monoclinic Al<sub>8</sub>P<sub>3</sub>As<sub>4</sub>Sb (space group Pm, #6)
functional: GGA-PBEsol
directional harmonic mean hole mass ⟨1/m<sub>h</sub>*⟩⁻¹: 0.298 m₀
isotropic shear modulus μ (Hill approximation): 39.84 GPa
aggregate Young's modulus Y (VRH): 101.3 GPa
highest zone-center phonon frequency of the computed cell: 437.6 cm⁻¹
Poisson's ratio (Voigt–Reuss–Hill average): 0.272
empirically estimated Vickers hardness: 6.017 GPa

W3VC2N2 (space group R-3m)
functional: MS-B86bl
density of states within about 0.2 eV of the Fermi energy: 0.597 states/eV per atom

triclinic MgGaAlS<sub>3</sub>Te (space group P1, #1)
functional: PBEsol+D3
directional harmonic mean hole mass ⟨1/m<sub>h</sub>*⟩⁻¹: 1.158 m₀

tetragonal AgAu<sub>2</sub>TlTiS<sub>4</sub> (space group P-42m, #111)
functional: GGA-PBEsol
calculated band gap E<sub>g</sub>: 1.0 eV

orthorhombic Al<sub>2</sub>B<sub>4</sub>N<sub>3</sub>P<sub>3</sub> (space group C222, #21)
functional: GGA-PBEsol
isotropic shear modulus μ (Hill approximation): 113.4 GPa
aggregate Young's modulus Y (VRH): 282.8 GPa
Poisson's ratio (Voigt–Reuss–Hill average): 0.247
speed of sound (longitudinal, polycrystalline): 10.31 km/s
isotropic aggregate V<sub>S</sub>: 5.978 km/s

CsYTe2 (space group R3m), on the lattice of CsBiTe2
functional: revTPSS
calculated lowest direct band-gap energy E<sub>dir</sub>: 2.116 eV

ZrRhBi (space group F-43m), -2% biaxial strain in the (001) plane
functional: optB88-vdW
volume per atom: 22 Å³/atom

tetragonal MgLaMn<sub>2</sub>Al (space group I-4m2, #119)
functional: optB88-vdW
formation energy from the elements: 0.1 eV atom⁻¹

orthorhombic Ta<sub>3</sub>CN<sub>2</sub> (space group Amm2, #38)
functional: r²SCAN
formation energy from the elements: -1.0 eV atom⁻¹

monoclinic WMo<sub>2</sub>STe<sub>3</sub>Se<sub>2</sub> (space group Cm, #8), -1.5% biaxial strain parallel to (001)
functional: RS-DDH
calculated band gap E<sub>g</sub>: 1.4 eV

BaCu3 (space group R-3m)
functional: PET-OMat-S (machine-learned potential)
volume per atom: 22 Å³/atom

rhombohedral ZnGa<sub>4</sub>P<sub>4</sub>S (space group R3m, #160)
functional: RS-DDH
calculated band gap E<sub>g</sub>: 2.3 eV